Computed values

MgAuSn (space group P63mc) / GGA-PBE / formation energy from the elements: -0.35 eV/atom
MoAlN2 (space group P3m1) / r²SCAN / formation energy from the elements: -0.75 eV/atom
Ti2HfCN2 (space group I4/mmm) / vdW-DF-cx / formation energy from the elements: -1.77 eV/atom
Pb2MgSe2Te (space group I4/mmm) / SCAN (remark: doubtful: it includes the strain energy of another functional's geometry) / formation energy from the elements: -0.71 eV/atom
Na4I3F (space group Pm-3m) / LDA / formation energy from the elements: -1.66 eV/atom
InSn3 (space group I4/mmm) / r²SCAN+rVV10 (remark: doubtful: it includes the strain energy of another functional's geometry) / formation energy from the elements: 0.13 eV/atom
EuGe2-type strontium digermanide / PET-OMAD-S (machine-learned potential) / formation energy from the elements: -0.54 eV/atom
SiGeO4 (space group I41md) / GGA-PBEsol / formation energy from the elements: -2.28 eV/atom
ordered Cd0.5Zn0.5S0.5Se0.5 (space group P3m1) / PET-OMat-S (machine-learned potential) / formation energy from the elements: -0.68 eV/atom
TaWGe4 (space group P4/mmm) / r²SCAN / formation energy from the elements: -0.01 eV/atom
WGeV (space group I4mm) / SevenNet-l3i5 (machine-learned potential) / formation energy from the elements: -0.12 eV/atom
VZrTiN3 (space group I4mm) / RPBE (remark: doubtful: it includes the strain energy of another functional's geometry) / formation energy from the elements: -1.44 eV/atom
HfWNb2N4 (space group P-6m2) / PET-MAD-S 1.6 (machine-learned potential) / formation energy from the elements: -1.15 eV/atom
ordered Cd0.5Zn0.5Te (space group P-4m2) / r²SCAN+SOC (remark: doubtful: it includes the strain energy of another functional's geometry) / formation energy from the elements: -0.54 eV/atom
ordered Zr0.25Ti0.25Hf0.5N (space group I-4m2) / GGA-PBE (remark: doubtful: it includes the strain energy of another functional's geometry) / formation energy from the elements: -1.73 eV/atom
zinc metasilicate (ZnSiO3) (space group R-3c) / r²SCAN (remark: doubtful: it includes the strain energy of another functional's geometry) / formation energy from the elements: -2.15 eV/atom; vs experimental value: ZnSiO3 (phase not stated): formation enthalpy -1260 kJ/mol (298 K)
ZnGeN2 (space group R-3m) / PET-MAD-S 1.6+D3(BJ) (machine-learned potential) / formation energy from the elements: 0.01 eV/atom
Ti2AlCu (space group P4mm) / GGA-PBEsol / formation energy from the elements: -0.24 eV/atom
CdCuP (space group P63/mmc) / PET-OMat-S (machine-learned potential) / formation energy from the elements: 0.03 eV/atom
Zr2TiC3 (space group I4/mmm) / PET-OMAD-S (machine-learned potential) / formation energy from the elements: -0.86 eV/atom
ordered Zr0.25Ti0.75N (space group Pm-3m) / GGA-PBEsol / formation energy from the elements: -1.85 eV/atom
BeHg3S4 (space group P-43m) / GGA-PBEsol (remark: doubtful) / formation energy from the elements: -0.36 eV/atom
TaNbSi (space group P3m1) / MACE-MPA-0 (machine-learned potential) / formation energy from the elements: -0.02 eV/atom
TaW2Mo (space group Pmmm) / TPSS (remark: doubtful: it includes the strain energy of another functional's geometry) / formation energy from the elements: -0.10 eV/atom